We ran r²SCAN on platinum-site aluminum (next to 8 Pt and 4 W) in WPt$_6$Ni (space group No. 123) (1 in every 24 substituted) and found that its density of states within about 0.4 eV of the Fermi level is 0.723 states/eV per atom, its spin polarisation near the Fermi level is -27.37 %, its net spin moment of the cell is 5.128 μB and its largest spin moment on one atom is 0.987 μB.

We ran mTASK on Cr3Ir (space group Pm-3n) and found that its density of states within about 0.4 eV of the Fermi level is 1.250 states/eV per atom.

When Ag$_5$Al (space group No. 59) is calculated with PBEsol (remark: doubtful), the density of states within about 0.4 eV of the Fermi level is 0.310 states/eV per atom.

We ran PBEsol on YLuNi$_2$In$_4$ (space group No. 38) and found that its density of states within about 0.4 eV of the Fermi level is 0.453 states/eV per atom, its shear modulus (Hill average) is 45.36 GPa, its Young's modulus (Hill average) is 117.2 GPa, its highest zone-centre vibration of the computed cell is 205.6 cm⁻¹, its energy of mixing from YNiIn2 and LuNiIn2 in the Cmcm structure is 0.294 meV/atom and its Poisson's ratio (Hill average) is 0.292.